Computed values

HSE06-D3(BJ)//r2SCAN+rVV10 predicts that the etch step (*Si)2(*SiI)SiI + HI(g) → (*Si)(*SiI)SiI2 + *SiH (HI breaking the Si-Si back bond) on Si(100)-2×1 with the dangling bond of every dimer atom saturated by one I (cell area 1.18 nm²) (remark: not checked against measurements; includes the strain of a crowded layer) has an adsorption energy of the pre-reaction complex (negative if exothermic) of -0.30 eV and a product energy relative to the separated reactants of 1.08 eV. HSE06-D3(BJ)//r2SCAN+rVV10 with a ωB97M-V cluster correction gives the etch step (*O)2Si(OH)2 + H2O(g) → (*O)Si(OH)3 + *OH (H2O breaking the Si-O back bond, with a neighbouring group of the surface as the proton's relay) on α-quartz SiO2(0001) with a geminal silanol density of 9.7 nm⁻² (cell area 1.44 nm²) (remark: not checked against measurements) an adsorption energy of the pre-reaction complex (negative if exothermic) of -0.48 eV and a product energy relative to the separated reactants of 0.93 eV. HSE06-D3(BJ)//r2SCAN+rVV10 predicts that the reaction C2H2(g) → C2H2* (addition to dangling bonds; one C atom bonds to each site) at neighbouring atoms of two dimers in one row (bare Ge and bare Ge) on bare Si(001)-2×1 surface (2.36 nm² supercell) (remark: not checked against measurements) has a precursor-state adsorption energy before reaction (negative = bound) of -0.63 eV. RPBE//r2SCAN+rVV10 gives the etch step *Ga + *OH + HI(g) → *Ga-I + H2O(g) (HI turning OH into H2O, with its I going to Ga) on a-InGaZnO4 with 6.9 OH/nm² (1.16 nm² supercell) (remark: not checked against measurements; one patch of a glass that a learned potential made; the surface is metastable, as it has a lower form) an adsorption energy of the unreacted molecule (negative = exothermic) of 0.17 eV, a reaction energy at infinite separation of both reactants and products of -0.92 eV, a reaction energy from the separated reactants to the adsorbed products, before desorption of -1.26 eV and an energy change on desorption of the gaseous product of 0.33 eV.